Calculations on MnFe2Si (Fm-3m) (+2% biaxial strain in the (001) plane) with DFT-LDA yield a density of states within about 0.2 eV of the Fermi level of 0.862 states/eV per atom, a mean Fermi velocity of 1.464 10⁵ m/s, a spin polarisation near the Fermi level of 92.65 %, a largest spin moment on one atom of 2.278 μB, a magnetocrystalline anisotropy (positive for an easy axis) of -0.015 meV/atom and a magnetocrystalline anisotropy per volume (positive for an easy axis) of -0.227 MJ/m³.
Calculations on Ta6PtAl (Pm-3) (on the lattice of V6PtAl) with r2SCAN+SOC yield a density of states within about 0.2 eV of the Fermi level of 0.981 states/eV per atom.
With MVS, we obtain for tetragonal Ga3Co2Fe (No. 123) (+3% biaxial strain in the (001) plane) (remark: doubtful: the cells may be in different spin or electronic states, so their differences needn't come from the stated change) a density of states within about 0.2 eV of the Fermi level of 0.825 states/eV per atom, a spin polarisation near the Fermi level of -34.34 % and a largest spin moment on one atom of 2.271 μB.
With r2SCAN+rVV10, we obtain for monoclinic CoY3C4 (No. 12) (on the lattice of Ca3CoC4) a density of states within about 0.2 eV of the Fermi level of 0.343 states/eV per atom.